Simulation summary

Compound	Space group	Theory	DOS at the Fermi level [per eV per atom]
NiNbO4	#12	r2SCAN+U	0.22